Simulation summary

With MS-PBEl, we obtain for Hf4Co2CuRh (P4/mmm) (remark: doubtful: it includes the strain energy of another functional's geometry) a mixing energy relative to Hf2CoRh and Hf2CoCu in the P4/mmm structure of -46.43 meV atom⁻¹.